DFT results

At the r²SCAN level, Mo₃W₂TaC₆ (space group P3m1) ((0001) in-plane biaxial strain of -0.75%) shows an electronic DOS in a window of about ±0.4 eV centered on the Fermi energy of 0.262 states/eV per atom, an E_strain of 3.108 meV atom⁻¹ and a ⟨σ_∥⟩ (tension positive) of -6.307 GPa.
At the optB88-vdW level, delta-MoN (space group P63mc) shows an electronic DOS in a window of about ±0.4 eV centered on the Fermi energy of 0.399 states/eV per atom.
At the GGA-PBEsol level, MoGeSi (space group Pnma) (+2.4% biaxial strain in the (001) plane, other dimensions held) shows an electronic DOS in a window of about ±0.4 eV centered on the Fermi energy of 0.127 states/eV per atom, an E_strain of 21.67 meV atom⁻¹ and a ⟨σ_∥⟩ (tension positive) of 9.398 GPa.
According to r²SCAN+rVV10, SbB₅P₆ (space group Amm2) has an electronic DOS in a window of about ±0.4 eV centered on the Fermi energy of 0.270 states/eV per atom.
According to GGA-PBEsol, TiZrHfN₃ (space group C2/m) ((001) in-plane biaxial strain of -0.5%) has an electronic DOS in a window of about ±0.4 eV centered on the Fermi energy of 0.306 states/eV per atom, an E_strain of 0.918 meV atom⁻¹ and a ⟨σ_∥⟩ (tension positive) of -2.615 GPa.
According to PBE+rVV10L, RuZrMo4N6 (space group P3m1) (+2% uniaxial strain along [1-100], other dimensions held) has an electronic DOS in a window of about ±0.4 eV centered on the Fermi energy of 0.559 states/eV per atom.
According to DFT-LDA, TaTiO₄ (space group Pmn2₁) has an electronic DOS in a window of about ±0.4 eV centered on the Fermi energy of 0.513 states/eV per atom, an electron spin polarization in an energy window around E_F of 12.90 % and a max. atomic spin moment m_s of 0.147 Bohr magnetons.
According to rev-vdW-DF2, ordered Ga₁.₅Al₁.₅N₂Sb (space group P3m1) has an electronic DOS in a window of about ±0.4 eV centered on the Fermi energy of 0.206 states/eV per atom.
According to GGA-PBEsol, Nb₅B₂Si T2 phase has an electronic DOS in a window of about ±0.4 eV centered on the Fermi energy of 0.395 states/eV per atom.
At the LDA+SOC level, Ge3Si8C (space group Cm) (-4.5% uniaxial strain along [100]) shows an electronic DOS in a window of about ±0.4 eV centered on the Fermi energy of 0.094 states/eV per atom.
According to GGA-PBEsol, Zn₆AuNi₅ (space group Pmmm) has an electronic DOS in a window of about ±0.4 eV centered on the Fermi energy of 0.347 states/eV per atom.
At the GGA-PBE level, NiPd₄Pt₃Si₈ (space group Pm) (at 6 gigapascals) shows an electronic DOS in a window of about ±0.4 eV centered on the Fermi energy of 0.251 states/eV per atom.
At the DFT-LDA level, Sn3MoSe6Te2 (space group Pm) shows an electronic DOS in a window of about ±0.4 eV centered on the Fermi energy of 0.472 states/eV per atom.
At the DFT-LDA level, Sr4V3O10 (space group I4/mmm) (+1% biaxial strain in the (001) plane) shows an electronic DOS in a window of about ±0.4 eV centered on the Fermi energy of 0.352 states/eV per atom, an electron spin polarization in an energy window around E_F of 14.94 % and a max. atomic spin moment m_s of 0.261 Bohr magnetons.
According to GGA-PBEsol, Fe₇Cr₅Y (space group Imm2) ((001) in-plane biaxial strain of -2%) has an electronic DOS in a window of about ±0.4 eV centered on the Fermi energy of 1.210 states/eV per atom, an electron spin polarization in an energy window around E_F of -5.04 %, a max. atomic spin moment m_s of 1.478 Bohr magnetons, an E_strain of 12.41 meV atom⁻¹ and a ⟨σ_∥⟩ (tension positive) of -8.481 GPa.
According to GFN1-xTB (tight binding), Ti4FeS8 (space group C2/m) (at 10 GPa) (remark: doubtful: it relaxed to a cell whose proportions differ from the given one's by over 8%) has an electronic DOS in a window of about ±0.4 eV centered on the Fermi energy of 1.559 states/eV per atom.